First-principles data

compound & space group & method & result \\
\hline
monoclinic Y4Ir2In5 & P2/m & DFT (r2SCAN) & colour CIELAB (L*) 80; colour CIELAB (a*) 2; colour CIELAB (b*) 10; colour CIELAB (C*) 10 \\
monoclinic Na2CoGeO4 & Pc & r2SCAN+U & field gradient Vzz (Co) -0.84 ×10²¹ V/m²; field gradient's asymmetry (Co) 0.79; quadrupole coupling size (Co) 8.54 MHz; highest NQR line (Co) 1.71 MHz; field gradient Vzz (Ge) -0.71 ×10²¹ V/m²; field gradient's asymmetry (Ge) 0.40 \\
BaEu(CN2)Br2 & Cm & hybrid DFT (HSE06) & calculated least direct gap 3.22 eV \\
hexagonal ZrCoIn & P-62m & DFT (r2SCAN) & magnetisation 0.076 T; spin polarisation at Fermi level -11 % \\
C6H6BClO2 & P21/c & r2SCAN+rVV10 & mean Bader basin volume (C) 11.6 Å³; mean Bader basin volume (H) 5.0 Å³; mean Bader basin volume (B) 2.2 Å³; mean Bader basin volume (O) 18.3 Å³; mean Bader basin volume (Cl) 31.5 Å³ \\
tetragonal NiPd12Bi3 & P4/mmm & DFT (r2SCAN) & volume 16.5 Å³ per atom \\
Sn5GeSb4 & I4/mmm & r2SCAN+rVV10 & bulk modulus 62 GPa \\
triclinic Co2Fe3P6TeO24 & P1 & r2SCAN+U shifted to the HSE06 gap & refractive index at long wavelengths 1.86; electronic permittivity 3.46; refractive index at 589 nm 1.97; birefringence at long wavelengths 0.020; birefringence at 589 nm 0.065; onset of direct absorption at 1 per μm 2.32 eV \\
tetragonal HgGe2S4 & I4/m & r2SCAN+rVV10 shifted to the HSE06 gap & refractive index at 589 nm (across c) 2.40; refractive index at 589 nm (along c) 2.78 \\
tetragonal DyMn2Si2 & I4/mmm & DFT (r2SCAN) & colour CIELAB (L*) 74; colour CIELAB (a*) 3; colour CIELAB (b*) 0.00; colour CIELAB (C*) 3 \\
tetragonal La2YP2 & P4/mbm & r2SCAN+rVV10 & band centre from the Fermi level (filled shells, P 3p) -3.11 eV \\
Sr2ZnMoN4 & Pmmn & DFT (r2SCAN) & electron density of states mass 1.4 m_e; effective density of conduction states at 300 K 4.4e+19 per cm³; distance to the next conduction band 0.96 eV; hole mass 2.2 m_e; hole density of states mass 3.6 m_e; effective density of valence states at 300 K 1.7e+20 per cm³ \\
Ba2In3Ge & Pmm2 & DFT (r2SCAN) & mean interband ε2 from 800 to 2500 nm 15 \\
trigonal Rb14Ba2O9 & P-3 & r2SCAN+rVV10 & mean electron effective mass 0.43 electron masses \\
Na2CuBr4 & C2/m & r2SCAN+U+rVV10 & electrons per atom (filled shells, Cu 3d) 9.5; band centre from the valence band top (filled shells, Cu 3d) -3.22 eV; electrons per atom (filled shells, Br 4p) 5.6; band centre from the valence band top (filled shells, Br 4p) -1.60 eV \\
Ti2CuGa & P4/mmm & DFT (r2SCAN) & states at the Fermi level 0.62 per eV per atom \\
cubic Rb2NaEuBr6 & Fm-3m & hybrid DFT (HSE06) & calculated least direct gap 1.62 eV \\
GaMo3Te3 & P63/m & r2SCAN+rVV10 & daylight through a 10 nm film 18 %; width of hyperbolic range 0.21 eV; mean interband ε2 from 800 to 2500 nm 3.8 \\
LiSb3O4Br2 & Amm2 & DFT (r2SCAN) & electron mass (along b) 0.39 m_e; electron mass (along a) 0.52 m_e; electron mass (along c) 1.3 m_e \\
rhombohedral AlMo4S8 & R3m & DFT (r2SCAN) & gap slope with pressure -14.8 meV/GPa; calculated gap slope with log volume 1.45 eV; calculated least direct gap slope with log volume 0.99 eV; log moment slope with log volume 0.47; hydrostatic bulk modulus 98.1 GPa \\
hexagonal ScAuGe & P-6m2 & DFT (r2SCAN) & absorption of a small sphere in water (400 to 700 nm) 11 μm²/μm³; absorption of a small sphere in water (700 to 1350 nm) 3.0 μm²/μm³ \\
tetragonal WFe3Ni12 & P4/mmm & hybrid DFT (HSE06) & calculated band gap 0.00 eV \\
tetragonal Ti6Ga2C & P4/mmm & DFT (r2SCAN) & log moment slope with log volume 2.21; hydrostatic bulk modulus 136 GPa \\
rhombohedral La6BiO12 & R-3 & DFT (r2SCAN) & electrons per atom (filled shells, Bi 6p) 1.1; band centre from the Fermi level (filled shells, Bi 6p) -3.44 eV; electrons per atom (filled shells, O 2p) 4.8; band centre from the Fermi level (filled shells, O 2p) -1.29 eV \\